Crystal  Space group  Case  Method  Mean atomic volume [Å³/atom]
WOBr3  C2/m  +1% uniaxial strain along [100]  rVV10  25.4